Simulation summary

Al6Mg5O14 (P-1, triclinic) was studied in HSE, where its computed smallest direct band-gap energy E_g,dir equals 6.73 eV.